{"compound": "OH-terminated α-cristobalite SiO2(101) with 4.9 single Si-OH groups per nm²", "system": "band of the rock of CH3 bonded to N (the 3rd highest in wavenumber of 3 such; 3 modes per cell) at the reacting site after the step O-Mo(NMe2)3* → O-MoH(NMe2)2* + MeN=CH2 (earlier: Mo(NMe2)4 binds at O-H and loses NMe2 as HNMe2), supercell cross-section 1.6 nm²", "method": "PBEsol", "remark": "such values missed their lab check in r2SCAN+rVV10; the product may have lower forms", "harmonic wavenumber (intensity-weighted mean) [cm-1]": 1022}
{"compound": "bare Mo(110)", "system": "band of the antisymmetric C-H stretch of CH3 bonded to N (2 modes per cell) at the reacting site before the step NMe2* → NMe* + CH3* (earlier: NMe2 is adsorbed alone), 1.1 nm² cell", "method": "r2SCAN+rVV10", "remark": "such values missed their lab check in r2SCAN+rVV10", "harmonic wavenumber (intensity-weighted mean) [cm-1]": 3029, "anharmonic wavenumber (Morse estimate) [cm-1]": 2875, "harmonic wavenumber with D in place of H [cm-1]": 2246}
{"compound": "Ru(0001) with no preadsorbed species", "system": "band of the symmetric Ru-F stretch of F bonded to three Ru (2 modes per cell) at the reacting site after the step WF5* → WF4* + F* (earlier: WF6 dissociates at its bond to F), supercell cross-section 1.0 nm²", "method": "rev-vdW-DF2", "remark": "such values missed their lab check in r2SCAN+rVV10; the product may have lower forms", "harmonic wavenumber (intensity-weighted mean) [cm-1]": 375}
{"compound": "monoclinic hafnium dioxide", "space_group": "P21/c", "system": "Si substitutional on Hf paired with a Ti substitutional on Hf, charge -1, C1 symmetry, local vibrational mode: the 3rd highest of 3, mainly a stretch of O-Si", "method": "PBEsol at r2SCAN's lattice", "remark": "its lab check passed, but had no case like this; may lie within the host's longitudinal optical band", "harmonic wavenumber [cm-1]": 822}
{"compound": "zinc-blende gallium(III) phosphide", "space_group": "F-43m", "system": "N substitutional on P paired with H at an interstitial site, charge -1, C2v symmetry, local vibrational mode: the 3rd highest of 6, a bend or wag of H across its bonds to Ga and Ga", "method": "r2SCAN", "remark": "the cell may be too small", "harmonic wavenumber [cm-1]": 788, "harmonic wavenumber (64-site cell, one k-point) [cm-1]": 806}
{"compound": "pristine (0001) facet of alpha-Al2O3", "system": "band of the rock of CH3 bonded to N (mixed with the antisymmetric deformation of CH3 bonded to N; the highest in wavenumber of 4 such; one mode per cell) at the reacting site after the step SiMe2(NMe2)2 → SiMe2(NMe2)* + NMe2*, supercell cross-section 1.4 nm²", "method": "rev-vdW-DF2", "remark": "such values missed their lab check in r2SCAN+rVV10; other bonds also changed, which the equation doesn't show; the product may have lower forms", "harmonic wavenumber [cm-1]": 1244}
{"compound": "wurtzite gallium(III) nitride", "system": "As substitutional on N paired with a Be substitutional on Ga, charge +1, Cs symmetry, local vibrational mode: the 6th highest of 7, in a phonon gap", "method": "r2SCAN", "remark": "its lab check passed, but had no case like this; the structure may be metastable in r2SCAN; the structure changed as it relaxed", "harmonic wavenumber [cm-1]": 394}
{"compound": "4H-silicon carbide", "space_group": "P63mc", "system": "Ti substitutional on Si paired with O at an interstitial site, 4H polytype, charge +1, Cs symmetry, local vibrational mode: the highest of 2, mainly a stretch of C-O", "method": "RPBE at r2SCAN's lattice", "harmonic wavenumber [cm-1]": 1174}